According to r2SCAN-D4/SMD//B3LYP-D4, the aqueous oxidation of the Ge-Si bond of Ge(OH)2-Si on an edge of a ten-atom cage cut from silicon and capped with H, as on a (100) face, with Si elsewhere (a cluster model of SiGe) by H2O2 (3 further explicit waters, etchant at 1 mol/L, multistep oxidation) (remark: this method missed its lab check; ωB97M-V's barriers for Ge and SiGe are far above those from measured etch rates) has an effective activation Gibbs energy at 25 °C (maximum rise above the lowest preceding minimum, reactants included) of 61.6 kJ/mol and a log₁₀(k_TST/s⁻¹) per bond (25 °C, [etchant] = 1 M) of 2.0. At the r2SCAN-D4/SMD//B3LYP-D4 level, aqueous HF2⁻ attack on the Si-H bond of Si(SiH3)F2-H, a cluster model of silicon, in the presence of NH4⁺ (3 further explicit waters, etchant at 1 mol/L, its parts already together, associative path) (remark: this method missed its lab check) shows an effective activation Gibbs energy at 25 °C (maximum rise above the lowest preceding minimum, reactants included) of 30.8 kJ/mol and a log10 of the reaction rate per bond in 1/s from the Eyring equation at 25 °C with the preassociated etchant complex at 1 M of 7.4. At the LC-ωPBE-D3(BJ)/SMD//B3LYP-D4 level, Si-N bond breaking by aqueous NH4⁺/HF2⁻ etchant in the Si nitride model cluster Si(NHSiH3)2(NH2)-NHSiH3 (3 further explicit waters, etchant at 1 mol/L, its parts already together, associative path) (remark: this method missed its lab check; probably overstates the barrier, as another protonated group would leave first; ωB97M-V's Si-N barriers are far below those from measured etch rates) shows an effective activation Gibbs energy at 25 °C (maximum rise above the lowest preceding minimum, reactants included) of 44.4 kJ/mol and a log10 of the reaction rate per bond in 1/s from the Eyring equation at 25 °C with the preassociated etchant complex at 1 M of 5.0. According to ωB97M-V/SMD//B3LYP-D4, the wet-etch step in which aqueous F⁻ together with NH4⁺ breaks the Ge-Si bond of Ge(OH)3-SiH3 (cluster model for SiGe) (3 further explicit waters, etchant at 1 mol/L, its parts already together, associative path) (remark: this method missed its lab check; ωB97M-V's barriers for Ge and SiGe are far above those from measured etch rates) has an effective activation Gibbs energy at 25 °C (maximum rise above the lowest preceding minimum, reactants included) of 149.0 kJ/mol and a log10 of the reaction rate per bond in 1/s from the Eyring equation at 25 °C with the preassociated etchant complex at 1 M of -13.3. According to PBE0-D3(BJ)/SMD//B3LYP-D4, the aqueous GaCl2(H2O)-NHGa(OH)2(H2O) + HF2⁻ reaction (Ga–N cleavage, GaN cluster model) (3 further explicit waters, etchant at 1 mol/L, an alternative to the lowest path found, a path on which the metal first binds the new group) (remark: this method missed its lab check; the metal has fewer neighbors than in many solids, so may react far more easily than its film; the metal may hold too few waters; ωB97M-V's barriers on metals are below measured ones; forms with a further bridge, which can be much lower, were left out) has an effective activation Gibbs energy at 25 °C (maximum rise above the lowest preceding minimum, reactants included) of 57.0 kJ/mol. At the PBE0-D3(BJ)/SMD//B3LYP-D4 level, the aqueous cleavage of the Si-Br bond of Si(SiH3)3-Br (a cluster model of silicon after a halogen's etch) by acid hydrolysis with H3O⁺ (no further explicit waters, etchant at 1 mol/L, direct path with no adduct) (remark: this method missed its lab check; with so few waters the barrier may be far off) shows an effective activation Gibbs energy at 25 °C (maximum rise above the lowest preceding minimum, reactants included) of 195.8 kJ/mol and a log₁₀(k_TST/s⁻¹) per bond (25 °C, [etchant] = 1 M) of -21.5. At the PBE0-D3(BJ)/SMD//B3LYP-D4 level, HF/H3O⁺ cleavage of the Si–H bond of the silicon model cluster SiH2(SiH3)–H in water (3 further explicit waters, etchant at 1 mol/L, its parts already together, direct path with no adduct) (remark: this method missed its lab check) shows an effective activation Gibbs energy at 25 °C (maximum rise above the lowest preceding minimum, reactants included) of 95.5 kJ/mol and a log10 of the reaction rate per bond in 1/s from the Eyring equation at 25 °C with the preassociated etchant complex at 1 M of -3.9. At the ωB97M-V/SMD//B3LYP-D4 level, the Si-O bond-breaking step in wet etching of Hf silicate by aqueous H3PO4 (cluster model Si(OH)3-OHf(OH)3) (3 further explicit waters, etchant at 1 mol/L, associative path) (remark: this method missed its lab check; the metal has fewer neighbors than in many solids, so may react far more easily than its film; the metal may hold too few waters; forms with a further bridge, which can be much lower, were left out) shows an effective activation Gibbs energy at 25 °C (maximum rise above the lowest preceding minimum, reactants included) of 73.9 kJ/mol and a log₁₀(k_TST/s⁻¹) per bond (25 °C, [etchant] = 1 M) of -0.1. According to r2SCAN-D4/SMD//B3LYP-D4, acid hydrolysis of the Si–N bond in the silicon nitride cluster model Si(NHSiH3)2(OH)-NHSiH3 by H3O⁺ in aqueous solution (3 further explicit waters, etchant at 1 mol/L, an alternative to the lowest path found, associative path) (remark: this method missed its lab check; ωB97M-V's Si-N barriers are far below those from measured etch rates) has an effective activation Gibbs energy at 25 °C (maximum rise above the lowest preceding minimum, reactants included) of 54.8 kJ/mol. At the PBE0-D3(BJ)/SMD//B3LYP-D4 level, the aqueous cleavage of the Si-O bond of SiF3-OTi(OH)3 (a cluster model of a silicate of Ti) by water (helped by H3PO4) (3 further explicit waters, etchant at 1 mol/L, associative path) (remark: this method missed its lab check; the metal has fewer neighbors than in many solids, so may react far more easily than its film; the metal may hold too few waters; forms with a further bridge, which can be much lower, were left out) shows a Δ‡G at 25 °C (greatest increase from the reactants or any preceding local minimum, counting those off the path) of 59.8 kJ/mol and a log₁₀(k_TST/s⁻¹) per bond (25 °C, [etchant] = 1 M) of 2.3. At the LC-ωPBE-D3(BJ)/SMD//B3LYP-D4 level, HF attack on a Ge(OH)3-OGe(OH)3 cluster representing GeO2 with Ge–O bond rupture in aqueous medium (no further explicit waters, etchant at 1 mol/L, an alternative to the lowest path found, associative path) (remark: this method missed its lab check) shows an effective activation Gibbs energy at 25 °C (maximum rise above the lowest preceding minimum, reactants included) of 79.0 kJ/mol. At the r2SCAN-D4/SMD//B3LYP-D4 level, the aqueous cleavage of the Si-N bond of the silicon oxynitride cluster model Si(OSiH3)3-NHSiH3 by HF with HCl (3 further explicit waters, etchant at 1 mol/L, its parts already together, associative path) (remark: this method missed its lab check; ωB97M-V's Si-N barriers are far below those from measured etch rates) shows an effective activation Gibbs energy at 25 °C (maximum rise above the lowest preceding minimum, reactants included) of 39.4 kJ/mol and a log10 of the reaction rate per bond in 1/s from the Eyring equation at 25 °C with the preassociated etchant complex at 1 M of 5.9.